1. fcc Ni: DFT-PBE density of electronic states g(E) within roughly 0.2 eV on either side of the Fermi level 1.700 states/eV per atom, mean Fermi velocity ⟨v_F⟩ 2.768 10⁵ m/s, spin polarization near the Fermi level -79.74 %, shear modulus (VRH average) 94.11 GPa, isotropic Young's modulus in the Voigt–Reuss–Hill (VRH) scheme 243.4 GPa, single-crystal elastic constant C11 274.4 GPa; vs measured: shear modulus = 77 GPa, Young's modulus = 214 GPa (293 K), C11 = 250 GPa (298 K)
2. IrMoO5 (space group Amm2), +3.6% biaxial strain in the (001) plane, other dimensions held: DFT (r2SCAN) density of electronic states g(E) within roughly 0.2 eV on either side of the Fermi level 0.300 states/eV per atom, E_strain 55.52 meV/atom, direction-averaged in-plane stress σ_ip (positive for tension) 17.48 GPa
3. In2STe2, sheet: DFT (r2SCAN) density of electronic states g(E) within roughly 0.2 eV on either side of the Fermi level 0.258 states/eV per atom
4. Ta₂WGe₆ (space group C222, orthorhombic), -4.5% uniaxial strain along [100], other dimensions held: rSCAN density of electronic states g(E) within roughly 0.2 eV on either side of the Fermi level 0.272 states/eV per atom
5. ZnSnN₂ (space group P6̄m2, hexagonal): PBE+D3(BJ) density of electronic states g(E) within roughly 0.2 eV on either side of the Fermi level 0.257 states/eV per atom, mean Fermi velocity ⟨v_F⟩ 3.001 10⁵ m/s
6. RhAl₂ (space group Fm3̄m, cubic): DFT-PBEsol density of electronic states g(E) within roughly 0.2 eV on either side of the Fermi level 0.476 states/eV per atom, mean Fermi velocity ⟨v_F⟩ 8.069 10⁵ m/s
7. CsCl-type CuZr: revPBE density of electronic states g(E) within roughly 0.2 eV on either side of the Fermi level 1.233 states/eV per atom, mean Fermi velocity ⟨v_F⟩ 3.018 10⁵ m/s, spin polarization near the Fermi level -9.87 %
8. cubic ZrN: rSCAN density of electronic states g(E) within roughly 0.2 eV on either side of the Fermi level 0.323 states/eV per atom, mean Fermi velocity ⟨v_F⟩ 10.47 10⁵ m/s